Simulation summary

Calculations on an isolated sheet of ordered SnSe1.5S0.5 with LAK yield an ionisation energy of 6.5 eV.
With DFT (PBE), we obtain for zinc-blende GaN [No. 216] (at 1.5 GPa) (remark: doubtful: it includes the strain energy of another functional's geometry) a H − H(P63/mmc) of -403.4 meV per atom.